DFT results

B₃C₂N₅ [P3m1] / r2SCAN+rVV10 / calculated energy band gap: 0.17 eV
MnGa₁₅As₁₅Se [Cm] / hybrid DFT (HSE06) / calculated energy band gap: 0.00 eV
BaHf4N6 [Cmmm] / hybrid DFT (HSE06) / calculated energy band gap: 2.24 eV
BeGaVO₄ [Pnma] / DFT (r2SCAN) / calculated energy band gap: 0.54 eV
La₃Ta₃N₈ [P2₁/c] / hybrid DFT (HSE06) / calculated energy band gap: 0.52 eV
Nb₄₈CuC₂₄ [P3̄1m], NSP calculation / DFT (r2SCAN) / calculated energy band gap: 0.00 eV
Ge₁₂Si₁₁ [Pm3̄n] / hybrid DFT (HSE06) / calculated energy band gap: 2.17 eV
LiHgGaF6 [P-31c] / hybrid DFT (HSE06) / calculated energy band gap: 4.77 eV
Y₄ThN₅ [I4/m] / DFT (r2SCAN) / calculated energy band gap: 0.00 eV
LiLa₂YTa₂O₈F₄ [C2/c] / DFT (r2SCAN) / calculated energy band gap: 4.98 eV
CsGa₃Te₄ [Cmmm] / hybrid DFT (HSE06) / calculated energy band gap: 1.59 eV
Ba₂CaGa₂N₄ [Pnna] / r2SCAN+rVV10 / calculated energy band gap: 2.38 eV